DFT results

PET-OMat-S (machine-learned potential) run on La2FeAlO6 [Fm-3m] (remark: not the ground state) finished: atomic volume = 11.2 A^3/atom
DFT (r2SCAN) run on MoFe2Al [I4/mmm], -4.5% biaxial strain in the (001) plane finished: magnetization M = 0.00 Bohr magnetons per atom
SevenNet-l3i5 (machine-learned potential) run on KLaNb2O6 [P4/mmm] (remark: without LO-TO splitting) finished: maximum zone-center phonon frequency (no LO-TO splitting) = 629 cm^-1
DFT (PBE) run on Ga2CS [R3m] finished: hole conductivity effective mass (directional harmonic mean) = 0.285 m₀
DFT (PBEsol) run on Tl2CsScF6 [I4/m], at 4 GPa (remark: doubtful) finished: hole conductivity effective mass (directional harmonic mean) = 1.944 m₀
PET-OMAD-S (machine-learned potential) run on TiAl2 [Cmmm] (remark: without LO-TO splitting) finished: maximum zone-center phonon frequency (no LO-TO splitting) = 346 cm^-1
DFT (PBEsol) run on YSc2InN4 [I-4m2], +1.5% biaxial strain in the (001) plane, other dimensions held finished: total energy per atom referenced to zero strain = 7.319 meV atom⁻¹, direction-averaged in-plane stress σ_ip (positive for tension) = 6.081 GPa
rev-vdW-DF2 run on WReSe2Te2 [P3m1] finished: atomic volume = 22.6 A^3/atom